Computed values

- wurtzite AlN (P63mc), Ni on Al's site, charge -2, spin 1/2, about Cs symmetry, nucleus: Al with 4 N at 1.82 to 1.93 Å, 3.05 Å from the atom with the most spin: DFT-HSE06 (remark: the isotropic part lacks core polarization) principal ²⁷Al hyperfine value (smallest in size) -0.93 MHz, principal ²⁷Al hyperfine value (middle in size) -3.32 MHz, principal ²⁷Al hyperfine value (largest in size) -3.38 MHz